Computed values

DFT (r2SCAN) gives the (10-10) surface of LiBa3SiTe4I3 (P63) a VBM depth below vacuum of 4.81 eV.
DFT (r2SCAN) predicts that manganese vanadium oxide (Mn₃V₃O₈) (No. 1) has a shear modulus of elasticity of 46 GPa and a modulus of elasticity in tension of 127 GPa.
DFT (r2SCAN) predicts that barium tantalum nitride (Ba₂TaN₃) (No. 15) has a crystal density of 6.79 g cm⁻³, an E_hull (compound itself excluded from the hull) of -256 meV atom⁻¹ and an atomisation energy per atom of 5.72 eV per atom.
DFT (r2SCAN) predicts that the (103) surface of NaSrSmO3 (Imm2) has a surface formation energy of 0.68 J/m2.
the study of adsorption in HSE06+D4 (starting from r²SCAN's structures) gives a (110)-oriented surface of Ga₂MgSiP₄ (No. 31) a HSE06-D4 E_ad of H of 0.58 eV.
r²SCAN+rVV10 gives GaNaGeSe₄ (No. 82) a volume of 26.5 Å^3/atom.
DD-r²SCANH with spin-orbit coupling predicts that RbGaH3 (P21/c) has a computed band gap of 5.93 eV.
DFT (r2SCAN) gives chalcopyrite zinc silicon nitride a magnetization M of 0.00 μB/atom.